{"formula": "Cd3ZnBr8", "sg": "R-3m", "xc": "r2SCAN + SOC", "spin-orbit-induced spin splitting in the valence band [meV]": 0.00, "VB spin-splitting coefficient α [eV Å]": 0.00, "spin splitting of the conduction band [meV]": 0.00, "spin-splitting coefficient α for conduction electrons [eV Å]": 0.00}
{"formula": "Sr6CaHf(BO3)6", "sg": "No. 148", "xc": "r2SCAN + SOC", "spin-orbit-induced spin splitting in the valence band [meV]": 0.00, "VB spin-splitting coefficient α [eV Å]": 0.00, "split-off gap in the conduction band [eV]": 0.16, "spin splitting of the conduction band [meV]": 0.00, "spin-splitting coefficient α for conduction electrons [eV Å]": 0.00}
{"formula": "Ra2LuPaO6", "sg": "No. 225", "xc": "r2SCAN + SOC", "spin-orbit-induced spin splitting in the valence band [meV]": 0.00, "VB spin-splitting coefficient α [eV Å]": 0.00, "spin splitting of the conduction band [meV]": 0.00, "spin-splitting coefficient α for conduction electrons [eV Å]": 0.00}
{"formula": "C6H5ClN2O2", "sg": "No. 2", "xc": "r2SCAN + SOC", "spin-orbit-induced spin splitting in the valence band [meV]": 0.00, "VB spin-splitting coefficient α [eV Å]": 0.00, "spin splitting of the conduction band [meV]": 0.00, "spin-splitting coefficient α for conduction electrons [eV Å]": 0.00}
{"formula": "C9H12N2O3S", "sg": "No. 2", "xc": "r2SCAN + SOC", "spin-orbit-induced spin splitting in the valence band [meV]": 0.00, "VB spin-splitting coefficient α [eV Å]": 0.00, "spin splitting of the conduction band [meV]": 0.00, "spin-splitting coefficient α for conduction electrons [eV Å]": 0.00}
{"formula": "TlBiP2S7", "sg": "No. 14", "xc": "r2SCAN + SOC", "spin-orbit-induced spin splitting in the valence band [meV]": 0.00, "VB spin-splitting coefficient α [eV Å]": 0.00, "spin splitting of the conduction band [meV]": 0.00, "spin-splitting coefficient α for conduction electrons [eV Å]": 0.00}
{"formula": "KYS2", "sg": "R-3m", "xc": "r2SCAN + SOC", "spin-orbit-induced spin splitting in the valence band [meV]": 0.00, "VB spin-splitting coefficient α [eV Å]": 0.00, "spin splitting of the conduction band [meV]": 0.00, "spin-splitting coefficient α for conduction electrons [eV Å]": 0.00}
{"formula": "CsPOS2", "sg": "No. 71", "xc": "r2SCAN + SOC", "spin-orbit-induced spin splitting in the valence band [meV]": 0.00, "VB spin-splitting coefficient α [eV Å]": 0.00, "spin splitting of the conduction band [meV]": 0.00, "spin-splitting coefficient α for conduction electrons [eV Å]": 0.00}
{"formula": "BePH3", "sg": "No. 5", "xc": "r2SCAN + SOC", "spin-orbit-induced spin splitting in the valence band [meV]": 5, "spin splitting of the conduction band [meV]": 0.00}
{"formula": "CaLuCuSeS2", "sg": "No. 63", "xc": "r2SCAN + SOC", "spin-orbit-induced spin splitting in the valence band [meV]": 0.00, "VB spin-splitting coefficient α [eV Å]": 0.00, "spin splitting of the conduction band [meV]": 0.00, "spin-splitting coefficient α for conduction electrons [eV Å]": 0.00}
{"formula": "TlNbV2O8", "sg": "No. 62", "xc": "r2SCAN + SOC", "spin-orbit-induced spin splitting in the valence band [meV]": 0.00, "VB spin-splitting coefficient α [eV Å]": 0.00, "spin splitting of the conduction band [meV]": 0.00, "spin-splitting coefficient α for conduction electrons [eV Å]": 0.00}
{"formula": "Rb2Zn3F8", "sg": "No. 12", "xc": "r2SCAN + SOC", "spin-orbit-induced spin splitting in the valence band [meV]": 0.00, "VB spin-splitting coefficient α [eV Å]": 0.00, "spin splitting of the conduction band [meV]": 0.00, "spin-splitting coefficient α for conduction electrons [eV Å]": 0.00}
{"formula": "Cs2Au2SeS", "sg": "No. 38", "xc": "r2SCAN + SOC", "spin-orbit-induced spin splitting in the valence band [meV]": 0.00, "spin splitting of the conduction band [meV]": 0.00}
{"formula": "Rb2W2O3(O2)4·3H2O", "sg": "P-1", "xc": "r2SCAN + SOC", "spin-orbit-induced spin splitting in the valence band [meV]": 0.00, "VB spin-splitting coefficient α [eV Å]": 0.00, "spin splitting of the conduction band [meV]": 0.00, "spin-splitting coefficient α for conduction electrons [eV Å]": 0.00}
{"formula": "Rb2AlH5", "sg": "P4/mmm", "xc": "r2SCAN + SOC", "spin-orbit-induced spin splitting in the valence band [meV]": 0.00, "VB spin-splitting coefficient α [eV Å]": 0.00, "spin splitting of the conduction band [meV]": 0.00, "spin-splitting coefficient α for conduction electrons [eV Å]": 0.00}
{"formula": "C12H8Cl2N2O5", "sg": "No. 2", "xc": "r2SCAN + SOC", "spin-orbit-induced spin splitting in the valence band [meV]": 0.00, "VB spin-splitting coefficient α [eV Å]": 0.00, "spin splitting of the conduction band [meV]": 0.00, "spin-splitting coefficient α for conduction electrons [eV Å]": 0.00}
{"formula": "nitratine (NaNO3)", "sg": "R-3c", "xc": "r2SCAN + SOC", "spin-orbit-induced spin splitting in the valence band [meV]": 0.00, "VB spin-splitting coefficient α [eV Å]": 0.00, "spin splitting of the conduction band [meV]": 0.00, "spin-splitting coefficient α for conduction electrons [eV Å]": 0.00}
{"formula": "cerium tetrabromide (CeBr4)", "sg": "No. 13", "xc": "r2SCAN + SOC", "spin-orbit-induced spin splitting in the valence band [meV]": 0.00, "VB spin-splitting coefficient α [eV Å]": 0.00, "spin splitting of the conduction band [meV]": 0.00, "spin-splitting coefficient α for conduction electrons [eV Å]": 0.00}
{"formula": "TlSrYCl6", "sg": "No. 163", "xc": "r2SCAN + SOC", "spin-orbit-induced spin splitting in the valence band [meV]": 0.00, "VB spin-splitting coefficient α [eV Å]": 0.00, "spin splitting of the conduction band [meV]": 0.00, "spin-splitting coefficient α for conduction electrons [eV Å]": 0.00}
{"formula": "C13H10Br2N2O", "sg": "P21212", "xc": "r2SCAN + SOC", "spin-orbit-induced spin splitting in the valence band [meV]": 0.00, "spin splitting of the conduction band [meV]": 0.00}
{"formula": "CsNaPtAs2", "sg": "Cmcm", "xc": "r2SCAN + SOC", "spin-orbit-induced spin splitting in the valence band [meV]": 0.00, "VB spin-splitting coefficient α [eV Å]": 0.00, "spin splitting of the conduction band [meV]": 0.00, "spin-splitting coefficient α for conduction electrons [eV Å]": 0.00}
{"formula": "Sr3(BO3)2", "sg": "C2/m", "xc": "r2SCAN + SOC", "spin-orbit-induced spin splitting in the valence band [meV]": 0.00, "VB spin-splitting coefficient α [eV Å]": 0.00, "spin splitting of the conduction band [meV]": 0.00, "spin-splitting coefficient α for conduction electrons [eV Å]": 0.00}
{"formula": "CsBiUO6", "sg": "No. 74", "xc": "r2SCAN + SOC", "spin-orbit-induced spin splitting in the valence band [meV]": 0.00, "VB spin-splitting coefficient α [eV Å]": 0.00, "spin splitting of the conduction band [meV]": 0.00, "spin-splitting coefficient α for conduction electrons [eV Å]": 0.00}
{"formula": "CsTlHgCl6", "sg": "No. 149", "xc": "r2SCAN + SOC", "spin-orbit-induced spin splitting in the valence band [meV]": 3, "spin splitting of the conduction band [meV]": 0.00}